Calculations on tetragonal Ba2RhPt3Bi4 (space group P-4m2, no. 115) with r²SCAN+rVV10 yield a Bi 6s electron count per atom (filled states) of 1.8, a centroid of the occupied Bi 6s PDOS (EF = 0) of -11.35 eV, a Bi 6p electron count per atom (filled states) of 3.5 and a centroid of the occupied Bi 6p PDOS (EF = 0) of -3.45 eV.
Calculations on tetragonal La2ZnGa10 (space group I4/mmm, no. 139) with r2SCAN yield a 11 component of the elastic stiffness tensor in Voigt notation of 88.3 GPa, a 12 component of the elastic stiffness tensor in Voigt notation of 80.5 GPa, a 13 component of the elastic stiffness tensor in Voigt notation of 43.7 GPa, a 33 component of the elastic stiffness tensor in Voigt notation of 146 GPa, a 44 component of the elastic stiffness tensor in Voigt notation of 55.2 GPa and a 66 component of the elastic stiffness tensor in Voigt notation of 27.7 GPa.